Computed values

formula & case & theory & remark & ΔΔE_ads vs. clean surface (positive = weaker binding) [eV] \\
\hline
F-precovered Mo(110) (10.7 F per nm²) with adsorbed Al(CH$_{3}$)$_{3}$ & 1.12 nm² cell & r2SCAN+rVV10//rev-vdW-DF2 & the same calculation in rev-vdW-DF2 missed its lab check on clean surfaces; the layer rearranges into a higher form than its reference, and a lower one may exist; an adsorbed state may be short-lived; the layer has a lower arrangement that the search missed & 0.37 \\